* an extra In atom in hydrogenated amorphous silicon nitride (SiN:H) with 20% H, charge 0, mean over cells' lowest sites: r2SCAN (remark: this method missed its lab check; the glass is a bond-switching model; the guest binds to a flaw of the glass in some cells) distance from In to its nearest neighbor 2.60 angstrom
* Mo (No. 229), In on Mo's site at the ⟨100⟩ edge dislocation, Burgers vector ⟨100⟩, line along ⟨011⟩, glide plane (011), one defect per 8.9 Å of line: PBEsol nearest-neighbor distance of In in the bulk 2.78 angstrom, Lowdin charge of In, bulk -0.79 e